Calculated properties

formula  space group  system  theory  remark  result
amorphous InGaZnO4 (cooled at 270 K/ps)  -  Ga atom (bonded to 5 O; 3.99 Å from the defect) at an O vacancy with one H 2.1 Å away (charge -1; as H on metal; the missing O was bonded to 1 Ga and 3 Zn; the metals nearest to the vacant site are Ga at 1.7 Å, Zn at 1.8 Å, Zn at 2.0 Å, Zn at 2.6 Å and Zn at 2.7 Å)  DFT (r2SCAN)  such values missed their lab check; a learned potential made the glass; it may ionize in a larger cell; metals trap two of the electrons, and in HSE06 such forms are almost never as stable as charge +1; includes a lasting rearrangement of the glass  ⁷¹Ga QCC (C_Q) 14.8 MHz; EFG tensor asymmetry 0.87
β-Ga₂O₃(010) slab with a fluorinated surface holding 11.6 F per nm²  -  ligand transfer F* + BCl3 → Cl* + BFCl2, which hands Cl to a top Ga atom (originally bonded to 3 F and 2 O), in-plane supercell area: 1.37 nm2  rev-vdW-DF2//r2SCAN+rVV10  r2SCAN+rVV10 missed its lab check on barriers; a higher saddle may lie on the way; a more strongly bound state lies off this path; no saddle was found; the ligand ends on another atom; the surface is metastable, as it has a lower form  max_(i<j) (Ej − Ei) along the reaction path, including desorption 0.37 eV
C_O-F complex near the a-SiO₂/a-InGaZnO₄ interface  -  z = 1.7 Å into amorphous InGaZnO₄, with z = 0 at interface 1  hybrid DFT (HSE06)  one site in one model; the passivant doesn't stay bonded at the defect  integrated spin density in charge state +4 1 Bohr magnetons; largest local magnetic moment by Hirshfeld analysis, on C, charge state +4 0.53 Bohr magnetons
substitutional H at a site 1.8 Å below the Rh(100) surface  -  H at the side of the vacancy, vacancy formation included  rev-vdW-DF2  this method missed its lab check on pure metals  substitution energy of H for Rh, H from gaseous ½ H₂, Rh returned to solid Rh 1.20 eV; energy of segregation from the corresponding site 3.7 Å deep to this site (negative if favorable) -0.68 eV
Mo2C  Pbcn  ζ-Fe2N-type structure, axes a < c < b, in tension along [010], other stresses relaxed  DFT-PBEsol  past the first instability in r2SCAN  σ_true at 27.5% tensile strain 36.5 GPa; σ_true at 30% tensile strain 36.5 GPa; σ_true at 32.5% tensile strain 37.0 GPa; σ_true at 35% tensile strain 37.9 GPa; σ_true at 37.5% tensile strain 38.4 GPa; σ_true at 40% tensile strain 38.3 GPa
amorphous indium zinc oxide with an atomic In:Zn ratio of 1:1  -  O atom (bonded to 3 In and 1 Zn at 2.06 to 2.32 Å), quenched sample no. 7, free of defects  DFT (r2SCAN)  such values missed their lab check; a learned potential made the glass  C_Q (e²qQ/h) of ¹⁷O 2.55 MHz; EFG tensor asymmetry 0.78
elemental silicon (Si)  -  lithium–zinc defect pair (Liᵢ–Zn_Si), charge 0, spin 1/2, about C1 symmetry, nucleus: Si with 3 Si at 2.33 to 2.37 Å, 1 Zn at 2.50 Å and 1 Li at 2.68 Å, with the most spin  hybrid DFT (HSE06)  probably depends on the cell's size; the isotropic part lacks core polarization  ²⁹Si a_iso -73.6 MHz; axial component b of the ²⁹Si hyperfine tensor (A∥ = a + 2b) -26.4 MHz
Mo(C5H7O2)3 adsorbed on Si-modified Mo(110) (11.4 Si adatoms per nm²)  -  1.75 nm² cell, acac: acetylacetonate  RPBE//rev-vdW-DF2  the same calculation in rev-vdW-DF2 missed its lab check on clean surfaces; it binds differently on the clean surface  E_ads − E_ads(clean surface), positive if weaker 2.99 eV
gas-phase dissociative electron attachment e⁻ + NbF4(OtBu) → NbF4 + OtBu⁻  -  -  r2SCAN-D4//ωB97X-D3(BJ)  not checked against measurements  thermochemical threshold at 0 K 2.43 eV
gallium monophosphide (GaP)  -  hydrogen–vacancy defect pair (Hᵢ–V_P), -1 charge state, S = 1/2, symmetry close to Cs  PBEsol on HSE06 geometries  -  integrated spin density summed over all Ga sites 0.54 electrons; integrated spin density summed over all H sites 0.08 electrons; integrated spin density summed over all P sites 0.38 electrons
an extra Zr atom in amorphous Mo2C  -  relaxed from the largest voids, mean over sites  DFT (r2SCAN)  a learned potential made the glass  Bader effective charge of Zr at its stable site, positive for electron loss 1.59 e; atomic volume of Zr at its relaxed site from Bader analysis 12.7 Å3; magnetic moment on Zr at its relaxed site 0 Bohr magnetons; nearest-neighbor distance of Zr in the relaxed structure 2.30 Å
a-In–Ga–Zn–O with cation ratio In:Ga:Zn = 2:1:1  -  O atom (bonded to 2 In and 1 Ga; 2.85 Å from the defect) at interstitial H (charge +1; as a hydroxyl; nearest metals Ga at 2.4 Å, Ga at 2.6 Å, Ga at 2.8 Å, In at 3.1 Å and Zn at 3.1 Å)  LAK on r2SCAN geometries  such values missed their lab check; a learned potential made the glass  C_Q (e²qQ/h) of ¹⁷O 5.20 MHz
a C vacancy with 3 N in place of 3 Si beside it near the interface of SiO2 on the polar faces of 4H-SiC  -  3.8 Å into the 4H-SiC from interface 1, the Si face, (0001), of 4H-SiC against SiO2  hybrid DFT (HSE06)  one site in one model; a broken-symmetry spin state  largest local magnetic moment by Hirshfeld analysis, on C, charge state -2 0.46 Bohr magnetons
AlH(CH₃)₂* dissociation into AlH(CH₃)* and CH₃* on the Al/Ru-terminated RuAl(110) surface  -  -  harmonic transition-state theory on r2SCAN+rVV10//rev-vdW-DF2  the same calculation in rev-vdW-DF2 missed its lab check on barriers; it probably has a faster way to split; the saddle is mainly another motion than the bond's breaking; the slab's lower magnetic state isn't used  log10 k_fwd (s⁻¹) at 200 °C 12.0; log10 k_fwd (s⁻¹) at 300 °C 12.2; log10 k_fwd (s⁻¹) at 400 °C 12.2; log10 kb (s⁻¹ per site, unit coverages) at 300 °C 7.8; log₁₀ of the surface reaction probability per collision from the gas phase at 300 °C 0.0
gas-phase dissociative electron attachment e⁻ + Pt(CO)3(SMe2) → Pt(CO)3⁻ + Me2S  -  -  ωB97M-V//ωB97X-D3(BJ)  not checked against measurements  thermochemical threshold at 0 K -0.67 eV
amorphous HfO2 with 6.7 F per nm²  -  etch step *HfF5 + HF(g) → *HfF5-F + H (on 1 O) (HF splitting its H-F bond), at a site where one Hf atom starts bonded to F at 1.89, F at 2.06, F at 2.09, F at 2.15, F at 2.16, O at 1.96 Å, 1.19 nm² cell  rev-vdW-DF2//r2SCAN+rVV10  not checked against measurements; an adsorbed atom ends beneath the surface; one patch of a glass that a learned potential made; one site of one small amorphous model; the surface is metastable, as it has a lower form  energy change for the same dissociation on going from isolated reactants to the most stable product identified (whose bonding need not match the equation) -0.67 eV
SiN:H (Si-rich, amorphous, H content 13 at.%, model Si₅₂N₅₆H₁₆)  -  reaction Si-H + H2 → Si-H + H2 of one molecule with one Si-H bond, at one 1.49 Å bond picked as typical, with the attacked Si bonded to 1 H, 1 N and 2 Si, and the leaving H to 1 Si, in the product  r2SCAN+rVV10  the glass is a bond-switching model  Bader effective charge of the Si being attacked 1.42 e; net Bader charge on the reacting molecule's attacking H -0.66 e
W substituting for Cu at the coincidence interface of Al-terminated θ-CuAl2(001) with two sheets of graphene  -  one solute atom per 1.08 nm², matched at 3:20 surface cells, rotated by 15°, graphene strained by 3.5% and -0.4%  r2SCAN+rVV10  not checked against measurements; an idealized interface, with no sites tried inside the graphene  segregation energy at the most stable site, relative to a substitutional site in bulk CuAl₂ (negative = favorable segregation) -0.09 eV
a-In–Ga–Zn–O with cation ratio In:Ga:Zn = 5:1:3  -  O atom (of those within 4 Å) whose 1s level changes most at an O vacancy (charge 0)  r2SCAN with half a core hole  such values missed their lab check; a learned potential made the glass; some sites may ionize in a larger cell; some sites aren't minima in HSE06  photon energy at which the O K-edge absorption cross-section rises to 0.25 Mb (mean of 21 sites, 1 eV broadening, calibrated on the experimental ZnO peak) 531.34 eV; lowest O K-edge XAS onset energy among 21 sites (at a cross section of 0.25 Mb, broadened by 1 eV, aligned to the experimental ZnO peak) 530.35 eV; O K-edge onset (σ = 0.25 Mb, 1 eV broadening, calibrated to expt. ZnO peak, max. of 21 sites) 532.43 eV; spread (1 s.d.) of the X-ray absorption onset at the oxygen K edge among 21 sites 0.51 eV; mean O K-edge leading-edge position at 0.25 Mb for the 6 sites with 2 In and 1 Ga in the first coordination shell (1 eV broadening, calibrated to the experimental ZnO peak position) 531.53 eV; mean O K-edge leading-edge position at 0.25 Mb for the 5 sites with 3 In and 1 Zn in the first coordination shell (1 eV broadening, calibrated to the experimental ZnO peak position) 530.78 eV
luzonite Ga₃AlAs₄  -  indium on the aluminum site (InAl), ordered alloy, chemical potentials referenced to the elemental phases  r2SCAN with HSE06 band edges  not checked against measurements  formation energy (EF = Eg/2) 0.64 eV; defect charge state q (EF at midgap) 0.00 e
amorphous gallium zinc oxide with an atomic Ga:Zn ratio of 5:1  -  Ga atom (bonded to 5 O; 3.92 Å from the defect) at an O vacancy holding two H (charge +2; as one H on metal and a hydroxyl; the missing O was bonded to 3 Ga; nearest metals Ga at 1.9 Å, Ga at 2.0 Å, Ga at 2.1 Å, Zn at 3.0 Å and Ga at 3.1 Å)  DFT (r2SCAN)  such values missed their lab check; a learned potential made the glass  ⁷¹Ga QCC (C_Q) -17.0 MHz; EFG tensor asymmetry 0.65
clean Ru(0001) surface  -  Ni atom (bonded to 4 C, and to 3 Ru of the surface) of intact adsorbed NiCp2, 0.99 nm⁻² coverage  PBEsol ΔSCF on r2SCAN+rVV10 geometries  not checked against measurements; partly dissociated, with a bond stretched by over 18%; less sure for a transition metal in a compound  Ni 2p3/2 BE shift from Ni with 4 bonded C neighbors in Ni(CO)₄ vapor (WF of the adsorbate-free surface added) -4.03 eV
sapphire (aluminum(III) oxide)  -  hydrogen–hafnium defect pair (Hᵢ–Hf_Al), total magnetic moment 0 μB for q = +2 and 1 μB for q = +1, metastable configuration at q = +2  hybrid DFT (HSE06)  one charge is never the lowest (negative U); the pair isn't bound at some charges  mass-weighted lattice relaxation ΔQ between the +2 and +1 charge states 2.31 amu^½ Å; maximum ionic displacement between the +2 and +1 charge states 1.12 Å
a single Ge adatom on Mg(0001)  -  -  r2SCAN+rVV10  -  nearest-neighbour distance to Mg at the saddle point for the most facile hop 2.65 Å; zTS − z_top(clean) for the lowest-barrier hop 1.83 Å; absolute value of the Hirshfeld-projected spin moment on the adatom, easiest-hop TS 0.00 Bohr magnetons
wurtzite ZnS with 50% Mg on the cation sublattice  -  zero stress, one Zn₂₄Mg₂₄S₄₈ special quasirandom structure (SQS), single-domain  r2SCAN+rVV10  not checked against measurements  stiffness tensor element c11 106 GPa; stiffness tensor element c12 57 GPa; stiffness tensor element c13 47 GPa; stiffness tensor element c33 116 GPa; stiffness tensor element c44 23 GPa
alpha-dibismuth triselenide  -  phosphorus in an interstitial position (Pᵢ), under the most favourable growth conditions for the dopant, Δμ_P = 0 eV relative to the elemental phase  r2SCAN+rVV10 with HSE06 band edges  a lower state may be missing; an unsure finite-size correction; not checked against measurements  formation energy in the +5 charge state with the Fermi level at the valence band maximum 0.05 eV
germanium (Ge)  Fd-3m  ordered substitutional alloy with Zn occupying 1/16 of the Ge sites, neutral Ge₁₅Zn supercell, space group F-43m, (111)[11-2] shear, all other stress components relaxed  HSE06 on r2SCAN geometries  not checked against measurements; a rough estimate, from a coarse k-mesh; earlier instabilities weren't tested  ideal shear strength (estimated at the r2SCAN peak strain) 5.69 GPa
4H-carborundum  -  platinum in an interstitial position (Ptᵢ), 4H polytype, charge -1, spin 1/2, about C1 symmetry, nucleus: Si with 2 C at 1.81 to 1.85 Å, 1 Pt at 2.13 Å and 2 Si at 2.54 to 2.57 Å, with the most spin  hybrid DFT (HSE06)  the isotropic part lacks core polarization  ²⁹Si a_iso -333 MHz; axial component b of the ²⁹Si hyperfine tensor (A∥ = a + 2b) -43.1 MHz
a Ga vacancy near the interface of HfO2 on GaAs(110)  -  3.3 Å into the GaAs from interface 2, the lower (110) face of GaAs against HfO2, at a site bonded to 4 As  DFT (r2SCAN)  one site in one model; a metastable level in HSE06; a broken-symmetry spin state; the same calculation in HSE06 missed its lab check  (-1/-2) charge transition level above the VBM of GaAs 0.14 eV
gas-phase ion-pair formation e⁻ + FeCp(SiH3)(CO)2 → Fe(SiH3)(CO)2⁺ (rearranged) + Cp⁻ + e⁻  -  -  r2SCAN-D4//ωB97X-D3(BJ)  not checked against measurements; the double hybrid and the other functionals disagree  thermochemical threshold at 0 K 10.26 eV
reaction AlH3(N(CH3)3)* → AlH3* + N(CH3)3* on Al-terminated Al3Ti(110) precovered with 17.1 Al per nm²  -  periodic surface cell of 1.4 square nanometres  harmonic transition-state theory on optB88-vdW//rev-vdW-DF2  the same calculation in rev-vdW-DF2 missed its lab check on clean surfaces' barriers; may be too fast, as any rise to the separated fragments isn't counted  log10 k_fwd (s⁻¹) at 200 °C 6.0; log10 k_fwd (s⁻¹) at 300 °C 7.3; log10 k_fwd (s⁻¹) at 400 °C 8.2; log₁₀ of the surface reaction probability per collision from the gas phase at 300 °C -3.2
(101)-oriented α-cristobalite SiO₂ with a single-silanol surface concentration of 4.9 × 10¹⁴ cm⁻²  -  O atom (in C13H17O4Zr; bonded to 2 O) of the adsorbed product of the step O-Zr(MeCp)2(OMe)* + O3 → O-Zr(MeCp)(OMe)(MeCpO3)* (earlier: Zr(MeCp)2Me(OMe) binds at O-H and loses Me as CH4), 0.61 nm⁻² coverage  r2SCAN on r2SCAN+rVV10 geometries  the product may have lower forms; less sure, as electrons probably drifted into a level that the hole pulls down  Bader charge of O with the core hole (hole charge included) 0.00 e; Bader electron gain ΔN of the adsorbate in response to core ionization (overestimates the transferred charge) 0.08